{"compound": "alpha-quartz SiO2", "system": "Hf-vacancy pair (Hf_Si–V_O), net magnetization 0 μB (q = +2), 1 μB (q = +1), metastable geometry for q = +2", "method": "HSE06", "remark": "one charge is never the lowest (negative U); one vibration describes it poorly; such values missed their lab check", "HR factor, q = +2, starting at the q = +1 geometry": 75, "energy of the effective phonon mode at charge +2, 1D configuration coordinate for the +2/+1 transition [meV]": 47, "HR factor, q = +1, starting at the q = +2 geometry": 57, "energy of the effective phonon mode at charge +1, 1D configuration coordinate for the +2/+1 transition [meV]": 27, "free-to-bound emission linewidth at 0 K (electron capture in charge state +2) [eV]": 0.49}
{"compound": "Ni on free-standing divacancy graphene", "system": "adsorbed state, relaxed", "method": "r2SCAN+rVV10", "remark": "this method missed its lab check", "normal distance to the central plane of the 2D layer [Å]": 0.01}
{"compound": "Σ59 (7-13)[11-2] symmetric tilt grain boundary in rock-salt HfN", "method": "r2SCAN", "remark": "not checked against measurements", "grain-boundary energy γ_GB [J/m^2]": 1.984, "excess volume per unit area [Å]": 0.75}
{"compound": "aqueous cleavage of the Hf-O bond of HfF3-OSi(OH)3 (a cluster model of a silicate of Hf) by acid hydrolysis with H3O⁺", "system": "3 extra explicit H2O, [etchant] = 1 M, hydrolysis pathway", "method": "LC-ωPBE-D3(BJ)/SMD//B3LYP-D4", "remark": "this method missed its lab check; the metal has fewer neighbors than in many solids, so may react far more easily than its film; the metal may hold too few waters; ωB97M-V's barriers on metals are below measured ones; forms with a further bridge, which can be much lower, were left out", "Gibbs free energy of activation ΔG‡ at 25 °C for the greatest climb from the reactants or any previously reached minimum [kJ mol⁻¹]": 31.1, "log10 of the per-bond transition state theory rate in s⁻¹ at 25 °C in 1 M etchant": 7.3}
{"compound": "gaseous Cr(acac)3⁺", "system": "cation of: tris(acetylacetonato)chromium", "method": "ωB97M-V//ωB97X-D3(BJ)", "remark": "a ground state's spin is unsure; spin-contaminated", "GS spin multiplicity": 3}
{"compound": "Si(100)-(2×1) surface with every surface dimer terminated by one H per atom", "system": "etch step (*Si)2(*SiH)SiF + HF(g) + NH3(g) → (*Si)2SiF2 + *SiH2 + NH3(g) (HF breaking the Si-Si dimer bond, with NH3 as the proton's relay), 1.18 nm^2 surface supercell", "method": "ωB97M-V//r2SCAN+rVV10", "remark": "r2SCAN+rVV10 missed its lab check on barriers; a higher saddle may lie on the way; the saddle covers only a later part of the step; the saddle covers only part of the step", "reverse reaction barrier with the products still adsorbed [eV]": 1.40}
{"compound": "the reaction AlH(CH3)2* + ScCl3* → AlH(CH3)2Cl* + ScCl2* on Al/Sc-terminated Al3Sc(111)", "method": "harmonic transition-state theory on rev-vdW-DF2", "remark": "this method missed its lab check on barriers; the saddle has no imaginary mode on a rigid slab", "log10 of the forward rate constant in site⁻¹ s⁻¹ at 200 °C and unit coverages": 0.8, "log10 of the forward rate constant in site⁻¹ s⁻¹ at 300 °C and unit coverages": 3.0, "log10 of the forward rate constant in site⁻¹ s⁻¹ at 400 °C and unit coverages": 4.6, "300 °C reverse rate constant per site at unit coverages, log10(k/s⁻¹)": 9.5}
{"compound": "monoclinic (P21/c) Hf0.5Zr0.5O2 with S on 3.12% of the anion sites", "system": "stress-free, Hf16Zr16O62S2 SQS supercell, one configuration", "method": "HSE06 on r2SCAN+rVV10 geometries", "remark": "not checked against measurements", "calculated band gap (counting any defect levels) [eV]": 3.86}